DFT results

Within PET-MAD-S 1.6 (machine-learned potential), rhombohedral MgGeN₂ [R-3m] (ε_[0001] = -1.6%, uniaxial) is found to have a volume per atom of 9.2 Å^3/atom.
Ag2CdSn [P3m1] (+3% biaxial strain in the (10-10) plane) was studied in DFT-PBE, where its near-Fermi-level density of states (DOS, window half-width ≈ 0.2 eV) equals 0.350 states/eV per atom, its mean Fermi speed equals 9.406 10⁵ m/s and its ⟨σ∥⟩ (tension positive) equals 0.976 GPa.
Within vdW-DF, trigonal Ga₄Se₃S [P3m1] (shear strain of +1.8% between the [11-20] and [0001] directions) is found to have a mh* (harmonic average over directions) of 0.270 m0.
Within HSE06@PBE, rhombohedral MgZnGaAl₃O₈ [R3m] (ε_biax = -1.6% in the (0001) plane) is found to have a computed band gap of 5.91 eV.
Within SevenNet-0 (machine-learned potential), hexagonal V₃Sb₂Se₃ [P-62m] (remark: without LO-TO splitting) is found to have an ω_max(Γ) of 220 cm^-1.
SrCaW2S6 [P4/mmm] was studied in DFT-PBEsol, where its volume per atom equals 20.7 Å^3/atom.
LuAgSeTe [R3m] was studied in PET-OMat-S+D3(BJ) (machine-learned potential), where its softest optical mode frequency at q = 0 (negative if unstable) equals 54.41 cm^-1.
tetragonal NaCuCl₂ [P4/mmm] was studied in GW (G0W0@PBE), where its computed band gap equals 1.57 eV.
trigonal Ga₂AlP₂N [P3m1] (ε_biax = -1% in the (11-20) plane) was studied in DFT-PBEsol, where its a-axis lattice constant equals 3.623 angstrom, its unit-cell edge length c equals 8.817 angstrom, its crystallographic density Dx equals 3.981 g/cm^3, its average nearest-neighbor distance ⟨dNN⟩ equals 2.120 angstrom, its d_min(N–first shell) equals 1.876 angstrom and its maximum first-shell N–neighbour separation r_max equals 1.876 angstrom.
Within PET-OMat-S (machine-learned potential), FePO3 [R3m] is found to have a C44 of 7.95 GPa, a VRH Poisson's ratio of 0.394, a polycrystalline longitudinal sound velocity of 5.700 km/s, a transverse elastic wave velocity in the polycrystal of 2.383 km/s and an elastic Debye temperature θD of 336.5 K.
Measurements on unstrained KF (Fm-3m) find a band gap of 11.0 eV. Within DFT-PBE, carobbiite (KF) (ε_biax = +3.6% in the (111) plane) is found to have a computed band gap of 5.70 eV.
Experimentally, Ni2MnGa (Fm-3m) has a C11 of 136 GPa (L2_1). L21 Ni₂MnGa was studied in DFT-PBEsol, where its near-Fermi-level density of states (DOS, window half-width ≈ 0.2 eV) equals 0.679 states/eV per atom, its mean Fermi speed equals 4.213 10⁵ m/s, its spin polarisation near the Fermi level equals -30.83 %, its isotropic shear modulus μ (Hill approximation) equals 42.76 GPa, its Hill-averaged Young's modulus equals 119.1 GPa and its C11 equals 190.4 GPa.